Calculated properties

Sc₃UCo₆Ge₂ (P3m1, #156); WC (remark: doubtful: it includes the strain energy of another functional's geometry); U₂Co₃Ge–Sc₂Co₃Ge mixing energy (P63/mmc endmembers as reference): 28.32 meV/atom